Simulation summary

indium monosulfide [P63/mmc]
functional: LDA
conduction-band effective mass: 0.11 m0
experiment: InS (orthorhombic, Pnnm): electron mass = 0.4 m_e

OI-hafnium oxide, strained +1.5% in shear between [001] and [010]
functional: r2SCAN
conduction-band effective mass: 1.19 m0

silver chromium thiophosphate [P2/c], ε_[001] = -1.2%, uniaxial
functional: rev-vdW-DF2
remark: not the ground state
conduction-band effective mass: 1.49 m0

ordered Cd0.75Hg0.25Se [Pmm2]
functional: HSE06
conduction-band effective mass: 0.08 m0

Ti2CaO5 [P-1]
functional: r2SCAN
remark: doubtful
conduction-band effective mass: 1.35 m0

Cd2Zn2S2SeTe [Aem2]
functional: GAM
conduction-band effective mass: 0.11 m0

Na3SiH7 [P4/mbm]
functional: PBEsol
conduction-band effective mass: 0.50 m0

Al2In3As4Sb [R3m]
functional: r2SCAN+D3(BJ)
conduction-band effective mass: 0.05 m0

Th2NAsO [Cm]
functional: PBEsol
conduction-band effective mass: 0.70 m0

LaBa2SbO6 [Fm-3m]
functional: r2SCAN
conduction-band effective mass: 0.54 m0

Ga6PAs5 [C2], +2% uniaxial strain along [100]
functional: LDA
remark: doubtful: the gap is so narrow that the bands may be inverted
conduction-band effective mass: 0.02 m0

C6H8Cl6Cu2N4 [P-1], -2.4% (001) biaxial strain
functional: rVV10
remark: not the ground state; doubtful: the gap is so narrow that the bands may be inverted
conduction-band effective mass: 2.65 m0